Calculated properties

We ran MACE-MPA-0 (machine-learned potential) on Zr2HO3 in No. 224 and found that its atomic volume is 11.0 A^3/atom.
When Pb4TeSSe2(110) surface in No. 99 (9.2 Å film) is calculated with PET-MAD-S 1.6 (machine-learned potential), the specific surface energy is 0.25 J/m².
When a neutral Ag antisite on the As site (Ag_As) (next to 3 Ag) in Sr2PtAgAs2 in No. 187 (24-atom cell) is calculated with DFT-PBE (remark: doubtful: the average over energy may be far from the value at the Fermi level itself, and can even change the other way), the N(E) within ~0.4 eV of EF is 0.284 states/eV per atom.
In experiments on undoped GaN (zincblende, F-43m), the band gap is 3.3 eV (0 K, direct). When an Al-on-Ga substitution (Al_Ga) in zinc-blende GaN (1 in 16) is calculated with DFT-PBEsol, the calculated largest gap near EF is 1.863 eV and the calculated energy gap between occupied and unoccupied states is 1.863 eV.